First-principles data

- gas-phase reaction e + OsI2 → OsI + I⁺ + 2e: PBE0-D3(BJ)//ωB97X-D3(BJ) (remark: not checked against measurements; includes a large, rough spin-orbit shift) thermochemical onset at 0 K 13.43 eV
- rutile TiO2 (space group P42/mnm), Fe on Ti's site, charge 0, spin 2, about D2h symmetry, nucleus: O with 2 Ti at 1.88 to 1.89 Å and 1 Fe at 2.05 Å, 2.05 Å from the atom with the most spin, mean of 2 alike: HSE isotropic part of the ¹⁷O hyperfine tensor -17.5 MHz, anisotropic ¹⁷O hyperfine coupling constant b (A∥ = a + 2b) -2.72 MHz, ¹⁷O CQ -2.19 MHz, electric field gradient asymmetry parameter 0.57, atomic spin population (Voronoi partitioning) 0.077 electrons, s-orbital spin population in the atom's PAW sphere 0.008 electrons